{"compound": "α-quartz SiO2", "system": "C_Si–H_i pair, q = +1", "method": "r²SCAN", "remark": "such values missed their lab check", "initial-state O 1s binding-energy shift from the perfect crystal (one atom 1.2 Å from the defect's centre) [eV]": 0.78, "initial-state O 1s binding-energy shift from the perfect crystal (one atom 1.6 Å from the defect's centre) [eV]": 3.08, "initial-state O 1s binding-energy shift from the perfect crystal (one atom 2.0 Å from the defect's centre) [eV]": 2.96, "initial-state O 1s binding-energy shift from the perfect crystal (one atom 2.2 Å from the defect's centre) [eV]": 2.95, "initial-state Si 2p binding-energy shift from the perfect crystal (one atom 2.8 Å from the defect's centre) [eV]": 0.51, "initial-state Si 2p binding-energy shift from the perfect crystal (one atom 2.9 Å from the defect's centre) [eV]": 1.55}